Simulation summary

MoMgCa₂O₆ (I4/m) by HSE06@PBE => calculated energy band gap 4.17 eV